{"formula": "NiAs-type CuSn", "sg": "P63/mmc", "case": "(10-10) surface, 10.6-Å-thick slab", "xc": "WC", "density of states within about 0.2 eV of the Fermi level [states/eV per atom]": 0.458}
{"formula": "GaSr3P3", "sg": "Cmce", "case": "neutral Sr monovacancy (8-fold site), 28-atom cell, chemical potentials of the pure elements", "xc": "PET-OMat-S+D3(BJ) (machine-learned potential)", "formation energy [eV]": 4.34}
{"formula": "Hg3S2Te", "sg": "P3m1", "case": "(11-20) surface, 4.4-Å-thick slab", "xc": "DFT (PBE)", "surface energy [J/m²]": 0.05}
{"formula": "ordered GaTe0.5Se0.5", "sg": "P3m1", "case": "nanosheet, 2 layers thick", "xc": "PBE+D3(BJ)", "ionization potential [eV]": 4.94}